silanol-terminated SiO2(101) in the α-cristobalite structure, αOH = 4.9 OH/nm² (single silanols only), reaction O-GaCl2* + H → O-GaCl* + HCl (ligand's removal by a hydrogen atom; following O-H* + GaCl3 → O-GaCl2* + HCl; the grafted Ga is bonded to one O and one OH of the surface), 1.63 nm² slab cell
functional: HSE06-D3(BJ)//r²SCAN+rVV10
remark: not checked against measurements
activation barrier from the adsorbed state: 0.48 eV
transition-state energy relative to the separated reactants: 0.43 eV
ΔE‡_rev (adsorbed products): 0.80 eV
overall energy barrier including desorption (largest rise from any state to a later one): 0.48 eV